Computed values

| crystal | symmetry | theory | result |
|---|---|---|---|
| Cs3Pu4Br12 | Immm | r2SCAN+rVV10 | absolute local spin moment on Pu including SOC 5.20 Bohr magnetons; total spin mag. moment incl. SO coupling 22.44 μB per formula unit |
| NpOS | P4/nmm | DFT (r2SCAN) | absolute local spin moment on Np including SOC 2.56 Bohr magnetons; total spin mag. moment incl. SO coupling 2.86 μB per formula unit |